Calculated properties

[PET-OMat-S (machine-learned potential)] rhombohedral SrAl2P2 (R-3m): C44 = 42.35 GPa, Poisson's ratio (Voigt–Reuss–Hill average) = 0.217, longitudinal wave velocity of the polycrystalline aggregate = 6.488 km/s, transverse elastic wave velocity in the polycrystal = 3.898 km/s, θD from the mean sound velocity = 451.2 K
[DFT-HSE06] rhombohedral B2Al2P3Sb (R3m) (remark: doubtful: the cell is unstable against strain in DFT): C11 = 170.6 GPa, C12 = 44.64 GPa, C13 = 4.99 GPa, C33 = 46.48 GPa, C44 = -37.54 GPa
[DFT-r2SCAN] tetragonal MgAg2SnSe4 (P-42m), +3% uniaxial strain parallel to [001]: E_strain = 2.099 meV atom⁻¹, uniaxial stress (tension positive) = 0.859 GPa
[DFT-HSE06] Al6GaP3As4 (R3m): electron effective mass = 0.33 mₑ
[MACE-MPA-0 (machine-learned potential)] orthorhombic BaYCuS3 (Cmcm), +3.38% [001]/[010] shear strain: E_strain = 0.315 meV atom⁻¹, shear component of the stress tensor = 0.151 GPa
[DFT-HSE06] monoclinic HgZnCdSe3 (Cc), +2% strain along [010], no Poisson relaxation: average nearest-neighbor distance = 2.552 Å, smallest first-neighbour distance of zinc = 2.486 Å, longest Zn–X distance (X = first-shell neighbor) = 2.508 Å
[DFT-PBEsol] orthorhombic TaNb2Cu6In3 (Cmmm): formation energy from the elements = 0.07 eV per atom
[DFT-PBEsol] tetragonal InAlS2 (I4/mcm): D(E) averaged from about 0.2 eV below to about 0.2 eV above EF = 0.057 states/eV per atom, Voigt–Reuss–Hill shear modulus = 26.88 GPa, E_VRH = 66.04 GPa, C11 = 74.49 GPa, C12 = 24.74 GPa, C13 = 11.62 GPa
[PBEsol on HSE06 bands + spin-orbit coupling] rhombohedral Mg2SeTe (R3m): direction-averaged μe at 300 K = 321.6 cm²/(V s), electron mobility perpendicular to the c axis at 300 K = 313.2 cm²/(V s), c-axis component of the electron mobility tensor at 300 K = 338.5 cm²/(V s), Tr(μh)/3 at T = 300 K = 36.74 cm²/(V s), μh (⊥ c, 300 K) = 53.94 cm²/(V s), 300 K hole mobility along the crystallographic c axis = 2.360 cm²/(V s)
[DFT-HSE06] SrCa3Rh4Sn4 (I4mm): calculated band gap Eg = 0.00 eV
[DFT-HSE06] trigonal In2Al4AsSb5 (P3m1): calculated lowest direct bandgap = 0.460 eV, direction-averaged hole mass mh (harmonic mean) = 0.167 mₑ
[MACE-MPA-0 (machine-learned potential)] tetragonal Ca5Bi2O2 (P4/mmm): formation energy from the elements = -1.84 eV per atom